Calculated properties

| Compound | Symmetry | System | Functional | Remark | Result |
|---|---|---|---|---|---|
| MnLaSbO6 | No. 149 | (11-20) surface plane, 5.1-Å-thick slab | DFT-r2SCAN | - | calculated VBM–CBM gap 1.61 eV |
| BiZrHf | No. 107 | Va(Bi)^0, 27-atom cell, μ_i = μ_i(pure element) | r2SCAN+SOC | doubtful: it includes the strain energy of another functional's geometry | ΔE_f 3.06 eV |